Crystal; Case; Method; Remark; log10 of the first-order rate constant in s⁻¹ for barrier crossing from the adsorbed state at 300 °C; log10 of the first-order rate constant in s⁻¹ for barrier crossing from the adsorbed state at 400 °C
hydroxylated α-cristobalite SiO2(101) (single silanols, 4.9 OH/nm²); "reaction O-AlEt2* + H2O2 → O-AlEt(OOH)* + C2H6 (co-reactant's ligand exchange; following O-H* + AlEt3 → O-AlEt2* + C2H6; the grafted Al is bonded to one O and one OH of the surface), 1.63 nm² cell"; transition-state theory on rev-vdW-DF2//r2SCAN+rVV10; r2SCAN+rVV10 missed its lab check on barriers; 8.0; 8.7